Simulation summary

LAK on r2SCAN geometries gives an O atom (bonded to 3 In and 1 Zn at 2.00 to 2.31 Å) in amorphous In-Ga-Zn-O (In:Ga:Zn = 2:1:1) (defect-free, quenched sample 2) (remark: such values missed their lab check; a learned potential made the glass) a ¹⁷O quadrupole coupling constant (C_Q) of -1.63 MHz.

HSE06 on r2SCAN geometries gives an O atom (bonded to 3 In and 1 Zn; 3.26 Å from the defect) at an O vacancy holding one H (charge +1; as H on metal; the missing O was bonded to 3 In and 1 Zn; nearest metals Zn at 2.2 Å, In at 2.2 Å, In at 2.3 Å, In at 2.3 Å and Zn at 3.4 Å) in amorphous InZnO_x (In/Zn = 2/1) (remark: such values missed their lab check; a learned potential made the glass) a ¹⁷O quadrupole coupling constant (C_Q) of -2.18 MHz.

HSE06 on r2SCAN geometries predicts that an O atom (bonded to 1 In and 3 Zn; 3.40 Å from the defect) at interstitial H (charge +1; as a hydroxyl; nearest metals Zn at 2.4 Å, Ga at 2.5 Å, Zn at 2.7 Å, Zn at 2.7 Å and Zn at 2.7 Å) in amorphous In-Ga-Zn oxide (In:Ga:Zn = 1:1:4) (remark: such values missed their lab check; a learned potential made the glass; includes a lasting rearrangement of the glass) has a ¹⁷O quadrupole coupling constant (C_Q) of 3.55 MHz.

LAK on r2SCAN geometries predicts that an O atom (bonded to 1 Ga and 3 Zn; 2.89 Å from the defect) at an O vacancy holding one H (charge +1; as H on metal; the missing O was bonded to 3 Ga; nearest metals Ga at 1.7 Å, Ga at 2.0 Å, Ga at 2.7 Å, Zn at 3.2 Å and Zn at 3.2 Å) in amorphous Ga-Zn oxide (Ga:Zn = 1:1) (remark: such values missed their lab check; a learned potential made the glass) has a ¹⁷O quadrupole coupling constant (C_Q) of 2.69 MHz.

HSE06 on r2SCAN geometries predicts that an O atom (bonded to 2 In, 1 Ga and 1 Zn; 3.93 Å from the defect) at interstitial H (charge -1; as a hydroxyl; nearest metals Ga at 2.2 Å, Zn at 2.2 Å, Ga at 2.5 Å, Zn at 2.6 Å and In at 3.1 Å) in amorphous In-Ga-Zn-O (In:Ga:Zn = 4:2:3) (remark: such values missed their lab check; a learned potential made the glass; metals trap two of the electrons, and in HSE06 such forms are almost never as stable as charge +1; includes a lasting rearrangement of the glass) has a ¹⁷O quadrupole coupling constant (C_Q) of -1.87 MHz.

LAK on r2SCAN geometries predicts that an O atom (bonded to 1 Ga and 3 Zn; 3.54 Å from the defect) at an O vacancy holding one H (charge -1; as H on metal; the missing O was bonded to 1 In and 2 Ga; nearest metals Ga at 1.8 Å, Ga at 2.0 Å, Ga at 2.8 Å, In at 3.0 Å and Zn at 3.3 Å) in amorphous In-Ga-Zn oxide (In:Ga:Zn = 1:3:2) (remark: such values missed their lab check; a learned potential made the glass; metals trap two of the electrons, and in HSE06 such forms are almost never as stable as charge +1; includes a lasting rearrangement of the glass) has a ¹⁷O quadrupole coupling constant (C_Q) of 2.82 MHz.

HSE06 on r2SCAN geometries predicts that an O atom (bonded to 4 In; 3.29 Å from the defect) at an O vacancy holding one H (charge -1; as H on metal; the missing O was bonded to 3 In and 1 Zn; nearest metals In at 1.7 Å, Zn at 2.1 Å, In at 2.5 Å, In at 2.6 Å and In at 3.4 Å) in amorphous In-Ga-Zn-O (In:Ga:Zn = 5:1:3) (remark: such values missed their lab check; a learned potential made the glass; it may ionize in a larger cell; metals trap two of the electrons, and in HSE06 such forms are almost never as stable as charge +1) has a ¹⁷O quadrupole coupling constant (C_Q) of 0.97 MHz.

r2SCAN with semicore states predicts that an O atom (bonded to 1 In, 1 Ga and 1 Zn at 1.83 to 2.05 Å) (the lower in coupling of 2 such) in low-density amorphous InGaZnO4 (5.24 g/cm³) (defect-free, quenched sample 7) (remark: such values missed their lab check; a learned potential made the glass) has a ¹⁷O quadrupole coupling constant (C_Q) of -5.36 MHz.

r2SCAN meta-GGA gives an O atom (bonded to 2 In and 1 Zn; 2.69 Å from the defect) at an O vacancy holding one H (charge +1; as H on metal; the missing O was bonded to 2 In and 1 Zn; nearest metals Zn at 1.9 Å, In at 1.9 Å, In at 2.1 Å, Zn at 3.4 Å and Zn at 3.5 Å) in amorphous InZnO_x (In/Zn = 1/1) (remark: such values missed their lab check; a learned potential made the glass) a ¹⁷O quadrupole coupling constant (C_Q) of 4.38 MHz and an electric-field-gradient (EFG) asymmetry η of 0.69.

LAK on r2SCAN geometries predicts that an O atom (bonded to 2 Ga and 1 Zn at 1.83 to 1.94 Å) in amorphous GaZnO_x (Ga/Zn = 2/1) (defect-free, quenched sample 2) (remark: such values missed their lab check; a learned potential made the glass) has a ¹⁷O quadrupole coupling constant (C_Q) of 2.80 MHz.

r2SCAN meta-GGA predicts that an O atom (of a hydroxyl; neighbours In at 2.24 Å (which has 6 O), In at 2.28 Å (6 O), In at 2.36 Å (6 O); H at 0.974 Å; 0.97 Å from the defect) at interstitial H (charge +1; as a hydroxyl; nearest metals In at 2.5 Å, In at 2.6 Å, In at 2.7 Å, In at 2.9 Å and In at 3.1 Å) in amorphous In-Ga-Zn oxide (In:Ga:Zn = 10:1:1) (remark: such values missed their lab check; a learned potential made the glass; includes a lasting rearrangement of the glass) has a ¹⁷O quadrupole coupling constant (C_Q) of -5.85 MHz and an electric-field-gradient (EFG) asymmetry η of 0.56.

r2SCAN meta-GGA predicts that an O atom (bonded to 1 Ga and 3 Zn at 1.86 to 2.15 Å) in amorphous In-Ga-Zn-O (In:Ga:Zn = 2:1:2) (defect-free, quenched sample 4) (remark: such values missed their lab check; a learned potential made the glass) has a ¹⁷O quadrupole coupling constant (C_Q) of 3.02 MHz and an electric-field-gradient (EFG) asymmetry η of 0.41.

LAK on r2SCAN geometries predicts that an O atom (bonded to 2 In and 2 Ga; 3.41 Å from the defect) at an O vacancy holding one H (charge +1; as H on metal; the missing O was bonded to 2 In and 1 Ga; nearest metals In at 2.0 Å, In at 2.1 Å, Ga at 2.8 Å, In at 3.1 Å and Ga at 3.2 Å) in amorphous In-Ga oxide (In:Ga = 2:1) (remark: such values missed their lab check; a learned potential made the glass; includes a lasting rearrangement of the glass; the sign means little, as η is near 1) has a ¹⁷O quadrupole coupling constant (C_Q) of 1.96 MHz.

LAK on r2SCAN geometries predicts that an O atom (bonded to 3 In and 1 Zn; 3.83 Å from the defect) at interstitial H (charge -1; as H on metal; nearest metals In at 1.7 Å, In at 2.1 Å, In at 3.1 Å, Ga at 3.2 Å and Ga at 3.4 Å) in amorphous In-Ga-Zn oxide (In:Ga:Zn = 4:1:1) (remark: such values missed their lab check; a learned potential made the glass; usually not the lowest form at this charge) has a ¹⁷O quadrupole coupling constant (C_Q) of 4.65 MHz.

LAK on r2SCAN geometries predicts that an O atom (bonded to 2 Ga and 1 Zn; 2.64 Å from the defect) at interstitial H (charge +1; as a hydroxyl; nearest metals In at 2.4 Å, Ga at 2.5 Å, Ga at 2.6 Å, Ga at 2.8 Å and Ga at 3.0 Å) in amorphous In-Ga-Zn oxide (In:Ga:Zn = 1:4:1) (remark: such values missed their lab check; a learned potential made the glass) has a ¹⁷O quadrupole coupling constant (C_Q) of 4.82 MHz.

r2SCAN meta-GGA predicts that an O atom (bonded to 3 In; to 4 In without the defect; 3.81 Å from the defect) at an O vacancy (charge 0; the missing O was bonded to 4 In; nearest metals In at 1.6 Å, In at 1.8 Å, In at 2.2 Å, In at 2.5 Å and In at 3.6 Å) in amorphous form of In2O3 (remark: such values missed their lab check; a learned potential made the glass) has a ¹⁷O quadrupole coupling constant (C_Q) of 4.31 MHz and an electric-field-gradient (EFG) asymmetry η of 0.27.